Simulation summary

Calculations on La5Si3 (I4/mcm) with revPBE yield a spin moment at the La site of 0.00 μB. With HSEsol, we obtain for C15 LaRu₂ (Fd3̄m) a spin moment at the La site of 0.06 μB and a spin moment at the Ru site of 1.02 μB. Calculations on dhcp La (P63/mmc) with optB88-vdW yield a spin moment at the La site of 0.00 μB.